HSE06 run on (010) Ba2 Bi1 Nb1 O6 surface (#12), t_film = 12.0 Å finished: electron affinity χ = 2.15 eV
HSE06 run on (0001) Ba1 Mg3 surface (#194), t_film = 5.4 Å (remark: doubtful) finished: electron affinity χ = 2.32 eV
PBEsol run on (010) ordered Hg0.4Zn0.6Se0.6Te0.4 surface (#8), t_film = 4.2 Å finished: electron affinity χ = 3.67 eV
HSE12s run on BaNCOI (Pnma), (001) surface, 5.9 Å film finished: electron affinity χ = 1.91 eV
HSEsol+SOC run on (11-20) As1 In1 Te1 Zn1 surface (#160), t_film = 4.3 Å finished: electron affinity χ = 3.33 eV
TASK run on (100) Li3 O4 U1 surface (#139), t_film = 4.4 Å finished: electron affinity χ = 1.22 eV
PBEsol run on (110) As1 Ba2 Bi1 Cd1 surface (#36), t_film = 9.1 Å finished: electron affinity χ = 2.11 eV
HSE06 run on Cd1 S3 Sn2 (#44), atomically thin sheet, 2 monolayers finished: electron affinity χ = 3.54 eV
vdW-DF2 run on (11-20) Cd2 S2 Te1 Zn1 surface (#156), t_film = 8.3 Å finished: electron affinity χ = 4.57 eV
mBEEF run on (100) As1 Ga1 In2 Sb2 surface (#119), t_film = 6.6 Å finished: electron affinity χ = 4.57 eV
TASK run on (010) Bi1 La1 O2 Se1 surface (#11), t_film = 8.1 Å finished: electron affinity χ = 0.99 eV
LDA run on In2Te3 (P1), sheet, 2 layers (remark: doubtful) finished: electron affinity χ = 5.30 eV